tetragonal AuCs₂ (I4/mmm), (211) surface by r²SCAN+rVV10 → surface energy σ 0.18 J m-2
Rb2PdTeS (Imm2) by rev-vdW-DF2 → computed band-gap energy 0.85 eV